KNaTeBr6 in P312, no. 149, point defect K_i^{×}, 27-atom host supercell, chemical potentials taken from the elemental phases
functional: HSE06
remark: doubtful: it includes the strain energy of another functional's geometry
formation energy: -1.56 eV

WCl3Br in C2/m, no. 12, point defect I_Br, substitution level 1/6
functional: HSE06+D3(BJ)
substitution energy: 0.38 eV

kotulskite (PdTe), point defect Bi_Pd, dopant: Bi, 4.17%
functional: r²SCAN
lattice constant a: 4.211 Å
lattice constant c: 5.793 Å
mean distance from the doped site to its 8 nearest neighbours: 3.041 Å
change in volume per atom: 2.386 %

ordered Hf2Ge0.5Si0.5 in I422, no. 97, point defect V_Ge^{×}, 24-atom host supercell, chemical potentials taken from the elemental phases
functional: r²SCAN
formation energy: 3.63 eV